Simulation summary

Calculations on CoIr2PdGe4 (space group Pm) with GGA-PBEsol yield a heat of formation of -0.40 eV per atom. With optB88-vdW, we obtain for tetragonal SrHfO3 a cell volume per atom of 13.7 Å^3/atom.